Simulation summary

PET-MAD-S 1.6 (machine-learned potential) gives La3CuAl3Ge2 (No. 189) a polycrystalline shear modulus in the Voigt-Reuss-Hill approximation of 25.97 GPa, a VRH-averaged elastic modulus E of 68.96 GPa, an elastic stiffness constant C11 of 76.39 GPa, an elastic stiffness constant C12 of 52.78 GPa, an elastic stiffness constant C13 of 58.26 GPa and an elastic stiffness constant C33 of 133.7 GPa. PET-OMAD-S (machine-learned potential) predicts that Rb3KI8 (Cm) has a polycrystalline shear modulus in the Voigt-Reuss-Hill approximation of 2.41 GPa, a VRH-averaged elastic modulus E of 6.57 GPa, an isotropic Poisson ratio (VRH) of 0.364, a longitudinal sound speed in the polycrystalline material of 1.731 km/s, a shear sound speed (polycrystalline) of 0.800 km/s and a Debye temperature derived from elastic moduli of 73.74 K. PET-OMAD-S (machine-learned potential) gives Ca3BiBrCl2 (No. 123) a polycrystalline shear modulus in the Voigt-Reuss-Hill approximation of 20.67 GPa, a VRH-averaged elastic modulus E of 51.39 GPa, an elastic stiffness constant C11 of 77.45 GPa, an elastic stiffness constant C12 of 9.97 GPa, an elastic stiffness constant C13 of 10.93 GPa and an elastic stiffness constant C33 of 81.52 GPa. PET-MAD-S 1.6 (machine-learned potential) gives Mg6Pd2Cu (No. 164) a polycrystalline shear modulus in the Voigt-Reuss-Hill approximation of 23.98 GPa, a VRH-averaged elastic modulus E of 63.70 GPa, an elastic stiffness constant C11 of 116.5 GPa, an elastic stiffness constant C12 of 50.87 GPa, an elastic stiffness constant C13 of 24.96 GPa and an elastic stiffness constant C33 of 123.0 GPa. MACE-MPA-0+D3(BJ) (machine-learned potential) predicts that AgC2N3 (No. 63) (remark: doubtful: it relaxed to a cell whose proportions differ from the given one's by over 8%) has a polycrystalline shear modulus in the Voigt-Reuss-Hill approximation of 6.36 GPa, a VRH-averaged elastic modulus E of 17.19 GPa, an isotropic Poisson ratio (VRH) of 0.351, a longitudinal sound speed in the polycrystalline material of 2.967 km/s, a shear sound speed (polycrystalline) of 1.422 km/s and a Debye temperature derived from elastic moduli of 191.8 K. PBEsol predicts that Rb2I2BrCl (Cm) (1 + 1 superlattice) has a polycrystalline shear modulus in the Voigt-Reuss-Hill approximation of 3.91 GPa, a VRH-averaged elastic modulus E of 10.36 GPa, a highest phonon frequency at q = 0 for the cell used in the calculation of 186.4 cm^-1, an isotropic Poisson ratio (VRH) of 0.325, a longitudinal sound speed in the polycrystalline material of 2.059 km/s and a shear sound speed (polycrystalline) of 1.049 km/s. PET-OMat-S (machine-learned potential) gives Y4C2SbP (P-6m2) a polycrystalline shear modulus in the Voigt-Reuss-Hill approximation of 40.69 GPa, a VRH-averaged elastic modulus E of 104.9 GPa, an elastic stiffness constant C11 of 134.6 GPa, an elastic stiffness constant C12 of 62.49 GPa, an elastic stiffness constant C13 of 51.50 GPa and an elastic stiffness constant C33 of 144.2 GPa. PBEsol predicts that ordered Ga2.5Al0.5NP2 (No. 156) has a polycrystalline shear modulus in the Voigt-Reuss-Hill approximation of 51.35 GPa, a VRH-averaged elastic modulus E of 131.3 GPa, an elastic stiffness constant C11 of 164.2 GPa, an elastic stiffness constant C12 of 65.26 GPa, an elastic stiffness constant C13 of 54.37 GPa and an elastic stiffness constant C33 of 217.8 GPa.